RPBE at r²SCAN's lattice run on ordered Hf0.5Zr0.5O2 (space group Pc, no. 7), Zr-site Al, polar orthorhombic phase, Hf and Zr in alternate (001) planes, charge -1, C1 symmetry, atom: the defect's Al, with 6 O as neighbours finished: single-atom (Einstein) wavenumber (stiffest axis, with all other atoms held, 96-site cell, one k-point) = 352 cm-1
DFT-r2SCAN run on Ga1 N1, Ga-site Si next to a Ga-site vacancy, charge -2, C1 symmetry, atom: the defect's Si, with 4 N as neighbours (remark: the defect has a further local mode, which wasn't calculated) finished: single-atom (Einstein) wavenumber (stiffest axis, with all other atoms held) = 619 cm-1, single-atom (Einstein) wavenumber (middle axis, with all other atoms held) = 520 cm-1, single-atom (Einstein) wavenumber (softest axis, with all other atoms held) = 497 cm-1
DFT-r2SCAN run on cuprite (Cu2O), O-site Cl next to H at an interstitial site, charge -2, C1 symmetry, atom: the defect's H, with 4 Cu as neighbours (remark: the structure may be metastable in r2SCAN) finished: single-atom (Einstein) wavenumber (stiffest axis, with all other atoms held) = 1606 cm-1, single-atom (Einstein) wavenumber (middle axis, with all other atoms held) = 1145 cm-1, single-atom (Einstein) wavenumber (softest axis, with all other atoms held) = 909 cm-1
DFT-r2SCAN run on 3C-SiC (space group F-43m), N on C's site next to a vacancy of Si, 3C polytype, charge -1, C3v symmetry, atom: the defect's N, with 3 Si as neighbours finished: single-atom (Einstein) wavenumber (stiffest axis, with all other atoms held) = 747 cm-1, single-atom (Einstein) wavenumber (middle axis, with all other atoms held) = 745 cm-1, single-atom (Einstein) wavenumber (softest axis, with all other atoms held) = 470 cm-1
DFT-r2SCAN run on rutile SnO2, Sn-site Al next to O-site N, charge +4, C1 symmetry, atom: the defect's N, with 2 O as neighbours (remark: the defect has a further local mode, which wasn't calculated) finished: single-atom (Einstein) wavenumber (stiffest axis, with all other atoms held) = 981 cm-1, single-atom (Einstein) wavenumber (middle axis, with all other atoms held) = 947 cm-1, single-atom (Einstein) wavenumber (softest axis, with all other atoms held) = 354 cm-1
DFT-r2SCAN run on h-BN (space group P63/mmc), Al on B's site next to N on B's site, at the measured lattice, charge +2, C1 symmetry, atom: the defect's N, with 3 N as neighbours finished: single-atom (Einstein) wavenumber (stiffest axis, with all other atoms held) = 1164 cm-1, single-atom (Einstein) wavenumber (middle axis, with all other atoms held) = 1059 cm-1, single-atom (Einstein) wavenumber (softest axis, with all other atoms held) = 612 cm-1
DFT-r2SCAN run on A-La2O3, La-site Al next to La-site Ge, charge -1, C1 but nearly Cs symmetry, atom: the defect's Al, with 4 O as neighbours finished: single-atom (Einstein) wavenumber (stiffest axis, with all other atoms held) = 539 cm-1, single-atom (Einstein) wavenumber (middle axis, with all other atoms held) = 492 cm-1, single-atom (Einstein) wavenumber (softest axis, with all other atoms held) = 431 cm-1
DFT-r2SCAN run on Si, S on a lattice site next to Ni at an interstitial site, charge +2, C1 symmetry, atom: the defect's S, with 1 Ni and 4 Si as neighbours finished: single-atom (Einstein) wavenumber (stiffest axis, with all other atoms held) = 324 cm-1, single-atom (Einstein) wavenumber (middle axis, with all other atoms held) = 270 cm-1, single-atom (Einstein) wavenumber (softest axis, with all other atoms held) = 114 cm-1, single-atom (Einstein) wavenumber (stiffest axis, with all other atoms held, 64-site cell, one k-point) = 329 cm-1